DFT results

| compound | space group | case | method | remark | result |
|---|---|---|---|---|---|
| CuNi₂O₄ | Fd3̄m | biaxially strained by +0.8% in the (001) plane | DFT-PBEsol | doubtful | density of states within about 0.4 eV of the Fermi level 0.562 states/eV per atom; spin polarisation near the Fermi level 33.80 %; mean in-plane stress, positive in tension 1.105 GPa |
| Ba₂LaTaO₆ | R3̄ | biaxially strained by +4.5% in the (0001) plane, cell otherwise fixed | DFT-r2SCAN | - | mean electron effective mass 0.74 m_e |